Computed values

the gas-phase dissociation AsCl2(NHtBu)⁻ → AsCl2 + NHtBu⁻ by ωB97M-V//ωB97X-D3(BJ) (remark: not checked against measurements) -> dissociation energy D_0 3.44 eV
gas-phase dissociation In(CH2Ph)Cl2⁻ → InCl2⁻ + CH2Ph by ωB97M-V//ωB97X-D3(BJ) (remark: not checked against measurements) -> dissociation energy D_0 0.72 eV